DFT results

| formula | case | theory | remark | core-level Y 3d5/2 binding-energy shift (relative to the substrate's own line) [eV] | initial-state part of the Y 3d5/2 shift (relative to the substrate's own line) [eV] | final-state (screening) part of the Y 3d5/2 shift (relative to the substrate's own line) [eV] |
|---|---|---|---|---|---|---|
| fluorinated bixbyite Y₂O₃(111) surface (3.1 bridging F/nm²) | surface Y atom (bonded to 4 O and 2 F, and to Cl of the adsorbate; 0.9 Å below the adsorbate-free surface's top heavy atom) beside reacted SiMe3Cl (split into C3H9Si (on O) and Cl (on Y)), areal coverage of 0.52 per square nanometer | r2SCAN ΔSCF on r2SCAN+rVV10 geometries | its lab check passed, but had no case like this; other products may be lower; less sure for a transition metal in a compound | 0.72 | 0.65 | 0.07 |